DFT results

DFT-HSE06 predicts that the (100) surface of LaNiGeN (space group P4/nmm) (3.8 Å film) (remark: doubtful: it includes the strain energy of another functional's geometry) has a surface energy γ of 1.09 J/m².
DFT (LDA) predicts that Ba substituting for Rb in Rb2SeF4Br2 (space group I4/mmm) (1 in 8) (remark: doubtful: it includes the strain energy of another functional's geometry) has an energy of substitution of -2.84 eV.
DFT-r2SCAN gives a neutral Sn-on-Au antisite (5-fold site) in Ba2Au3Sn4Ge (space group P-4m2) (30-atom cell, from the pure elements) an E_form of 0.87 eV.
DFT-PBEsol predicts that a film with its surfaces parallel to the (11-20) planes of NaAcTe2 (sodium actinium telluride) (~9 Å thick ({110} of the parent cubic lattice)) has an ionization energy of 4.49 eV.